compound, space group, system, theory, remark, result
amorphous BN with sp² bonding, -, "one Xe atom, guest in the most stable position of one cell, its centre 3.09 Å from the nearest atom of the empty glass, nearest guest–host pair Xe–B at 3.20 Å", rev-vdW-DF2 on r2SCAN+rVV10 geometries, not checked against measurements; the glass is a bond-switching model, energy of solution from the gas phase (negative if energetically favourable) -0.17 eV
"CH3F bound to hydroxylated monoclinic HfO2(-111), areal OH densities: terminal 2.3/nm², bridging 2.3/nm²", -, 0.76 intact molecules per nm², r2SCAN+rVV10, -, shortest adsorbate–surface F–Hf distance 2.33 Å; largest change in carbon-fluorine bond length on adsorption 0.049 Å; largest change in carbon-hydrogen bond length on adsorption -0.004 Å
Σ5 (430)/(100)[001] asymmetric tilt grain boundary in fcc Rh, -, -, PBEsol + Landauer transport, the same calculation in r2SCAN missed its lab check, specific resistance (resistance × area) 0.512 fΩ m²; mean electron reflectance with the (430) grain as the incident side 54.1 %; mean electron reflectance with the (100) grain as the incident side 54.9 %; Landauer G/A 1.065 ×10¹⁵ S/m²
amorphous SiO2 with a surface OH density of 4.1 nm⁻², -, "O atom (in a molecule with no bond to the surface; bonded to C and Si; one of 4 alike) of intact adsorbed Si(OEt)4, adsorbate coverage of 0.69 per nm²", HSE06 ΔSCF on r2SCAN+rVV10 geometries, "its lab check passed, but had no case like this; one small patch, and a learned potential made the glass; the surface is metastable, as it has a lower form", "O 1s binding energy (referenced to the vacuum level of the adsorbate-free surface, calibrated to one measured line) 537.91 eV; O 1s binding energy shift relative to the substrate peak -0.26 eV"
"L12 Al3Lu(111) with 8.3 O atoms per nm², deposited at random and annealed", -, "mean value from 2 model surfaces, 120 Å² per periodic surface cell", PBEsol + Boltzmann transport, the same calculation in r2SCAN missed its lab check on pure metals, "diffuse scattering fraction 1 - p (0 for specular scattering) 0.808; surface-scattering contribution to the resistivity–thickness product per surface, thick-film limit 17.12 μΩ cm nm"
amorphous InGaZnO4 (cooled at 3 K/ps), -, "O atom (bonded to 3 Ga; 3.35 Å from the defect) at interstitial H (charge +1; as a hydroxyl; nearest metals Zn at 2.5 Å, In at 2.6 Å, Ga at 2.9 Å, Zn at 2.9 Å and Zn at 3.1 Å)", r2SCAN, "not checked against measurements; a learned potential made the glass; includes a lasting rearrangement of the glass; without the cell's charged background, about 0.2 eV higher per unit of positive charge; with the core hole its sign may differ", "initial-state O 1s core-level shift (CLS) from the mean O binding energy in the defect-free film 1.01 eV; ΔE_B(O 1s, initial state) with respect to the same site in the defect-free cell 0.02 eV"
clean Cu(111), -, "ordered monolayer of the thiol C7H8S (R-SH → RS* + ½ H2, R = benzyl), Γ = 5.21 molecules nm⁻², 2/cell", BEEF-vdW on rev-vdW-DF2 geometries, not checked against measurements, Φ_bare 4.99 eV
Si2H6(ads) on bare α-phase Al2O3(0001), -, 0.73 intact molecules per nm², r2SCAN+rVV10, "at best metastable, as a reacted form is lower in r2SCAN+rVV10; some Bader basins are ill defined", net QTAIM charge of the adsorbate -0.01 e
H solute at the bcc Mo Σ13 (431)[-111] STGB, -, "interstitial, 0.99 solute atoms/nm²", r2SCAN, -, "minimum H-Mo distance 2.03 Å; hydrogen solute charge by Bader partitioning -0.46 e; segregation-induced normal expansion of the grain boundary, relative to the undecorated boundary 0.01 Å"
I⁻ production by DEA to gas-phase NiI(NH2) with Ni(NH2) as the neutral fragment, -, -, PBE0-D3(BJ)//ωB97X-D3(BJ), not checked against measurements, thermochemical threshold E_th(0 K) 0.14 eV
amorphous Ga-Zn oxide (Ga:Zn = 5:1), -, "Ga atom (bonded to 4 O at 1.79 to 1.86 Å), defect-free, quenched sample 2", r2SCAN, such values missed their lab check; a learned potential made the glass, ⁷¹Ga QCC (C_Q) -14.8 MHz; η (EFG) 0.43
gaseous (cyclopentadienyl)indium (InCp), -, "C atom (bonded to H, 2 C and In; one of 5 alike), one molecule in free space", RPBE ΔSCF on r2SCAN+rVV10 geometries, "its lab check passed, but lacked some of these elements", "C 1s BE (vs. E_vac, one-point calibration to experiment) 289.76 eV; C 1s binding energy shift relative to C bonded to 4 H in gas-phase CH4 -1.08 eV"
"ZrO2:(Gd,Ta) in the polar Pca2₁ phase, on 3.12% and 3.12% of cation sites respectively", -, "fully relaxed, one Zr30GdTaO64 special quasirandom structure (SQS), single-domain, x_1 along the long axis and x_3 along P, with P referenced to fluorite", LDA, not checked against measurements, elastic constant C11 395 GPa; elastic constant C22 390 GPa; elastic constant C33 366 GPa; elastic constant C23 132 GPa; elastic constant C13 127 GPa; elastic constant C12 164 GPa
ScAl2, Fd-3m, "random vacancies on the Sc sublattice, 5.9 defects per 100 lattice sites, i.e. 18% of the Sc sublattice", PBEsol, -, typical Sc–Sc nearest-neighbor distance 3.28 Å; typical distance d(Sc–Al) to the closest Al atom 3.06 Å; typical Al–Al nearest-neighbor distance 2.64 Å
"HI/RuAl(110), clean surface", -, 1.00 intact molecules per nm², r2SCAN+rVV10, "at best metastable, as a reacted form is lower in r2SCAN+rVV10", net QTAIM charge of the adsorbate 0.06 e; change in work function on adsorption (ΔΦ) -0.58 eV
wurtzite Al0.75Sc0.25N with 16.7% Ga on the cation sublattice, -, "(0001) film, equibiaxial strain +2%, one SQS realization (Al28Sc12Ga8N48), single polarization domain", r2SCAN, not checked against measurements, elastic constant C11 301 GPa; elastic constant C12 125 GPa; elastic constant C13 119 GPa; elastic constant C33 217 GPa; elastic constant C44 110 GPa
gaseous iPrOH, -, name: isopropanol, r2SCAN-D4//ωB97X-D3(BJ), this method's mean absolute error is over its lab check's limit, ionization energy without geometry relaxation 10.03 eV
gaseous Zn(OAc), -, name: (acetato)zinc, r2SCAN-D4//ωB97X-D3(BJ), not checked against measurements, ionization energy without geometry relaxation 8.29 eV; adiabatic IP 8.09 eV; VEA 1.28 eV; adiabatic EA with rearrangement of the anion 1.68 eV; VDE of the rearranged anion 2.41 eV
bare Ir(111), -, "reaction H2 → H* + H* (dissociative adsorption), 1.02 nm² cell", r2SCAN+rVV10, not checked against measurements, "adsorption energy before reaction (negative if bound) -0.05 eV; reaction energy relative to the separated reactants -0.95 eV; ΔE_rxn from the separated reactants to the product, at the most favourable site found -1.07 eV"
non-crystalline In–Ga–Zn oxide with [In]:[Ga]:[Zn] = 2:3:1, -, "Ga atom (bonded to 5 O; 3.30 Å from the defect) at interstitial H (charge -1; as a hydroxyl; nearest metals Zn at 2.5 Å, Ga at 2.6 Å, In at 2.8 Å, In at 2.9 Å and In at 3.0 Å)", LAK on r2SCAN geometries, "such values missed their lab check; a learned potential made the glass; metals trap two of the electrons, and in HSE06 such forms are almost never as stable as charge +1; includes a lasting rearrangement of the glass", ⁷¹Ga QCC (C_Q) 17.2 MHz
(0001) face of ruthenium with 25% of its hcp hollows filled by oxygen in a 2×2 superstructure, -, "Ti atom (bonded to 4 Cl, and to O and Ru of the surface) of intact adsorbed TiCl4, adsorbate coverage of 0.99 per nm²", r2SCAN+rVV10, "partly dissociated, with a bond stretched by over 18%; at best metastable, as a reacted form is lower; a bond of the surface opens", smallest bond length d(Ti–Cl) 2.22 Å; longest Ti–Cl bond 2.71 Å; Ti(adsorbate)-O(surface) bond distance 1.71 Å; Ti(adsorbate)-Ru(surface) bond distance 3.00 Å; perpendicular height above the outermost heavy atom of the adsorbate-free substrate 1.4 Å
gaseous SnMe2(dmp), -, name: (3-dimethylaminopropyl)dimethyltin, ωB97M-V//ωB97X-D3(BJ), not checked against measurements, adiabatic EA with rearrangement of the anion 1.53 eV
a single Ti adatom on Co(0001), -, -, transition-state theory on r2SCAN+rVV10 with RPBE's prefactor, this method missed its lab check on barriers, single-path hopping rate in the most favorable direction at 25 °C 3.3e+10 s⁻¹; single-path hopping rate in the most favorable direction at 100 °C 8.1e+10 s⁻¹
PtIn2, Fm-3m, -, RPBE + Boltzmann transport with electron-phonon scattering, the same calculation in r2SCAN missed its lab check on Hall coefficients for a constant mean free path, "295 K ordinary Hall coeff. (low field, − for electrons, + for holes) 1.71 ×10⁻¹⁰ m³/C; 295 K carrier Hall mobility (phonon scattering only) 24 cm²/Vs"